Simulation summary

trigonal YScAlN3(11-20) surface (P3m1), film 9.5 angstroms in thickness
functional: r²SCAN
electron affinity: 1.92 eV